film of ZnSnP2(100) [I-42d] on BaTiO3(100) [Amm2], lattice match 2; r2SCAN+rVV10; work per unit area to separate the interface into two free surfaces: 0.452 J/m²; shortest interatomic distance across the interface: 1.66 Å; interfacial dipole shift: 0.0491 eV
film of ZnS(110) [F-43m] on PtO2(110) [Pnnm]; r2SCAN+rVV10; work per unit area to separate the interface into two free surfaces: 1.41 J/m²; shortest interatomic distance across the interface: 1.66 Å; interfacial dipole shift: -2.19 eV
film of CoGa(110) [Pm-3m] on La2Si2O7(011) [P2_1/c]; r2SCAN+rVV10 (remark: this method failed a lab check: work of separation); work per unit area to separate the interface into two free surfaces: 0.654 J/m²
film of BaMg2Bi2(0001) [P-3m1] on BaCu2O2(001) [I4_1/amd]; r2SCAN+rVV10; work per unit area to separate the interface into two free surfaces: 1.55 J/m²; shortest interatomic distance across the interface: 1.92 Å